DFT results

Crystal	Case	Method	Remark	Passivation energy (negative if exothermic) relative to molecular O2, for E_F at the 4H-SiC mid-gap [eV]	Passivation reaction energy (negative if exothermic) from H2O, releasing H2 (Fermi level at mid-gap of 4H-SiC) [eV]
C dangling bond (backed by three C, a C on a Si site of the top layer) with added O near the interface of SiO2 on the polar faces of 4H-SiC (model 4)	in the 4H-SiC, 1.1 Å away from interface 1 with SiO2, Si face (0001)	HISS	one site in one model; the site was built around H, so may be tight; a lower structure may be missing; the defect moves or rebonds away from this site; not checked against measurements	-1.84	0.92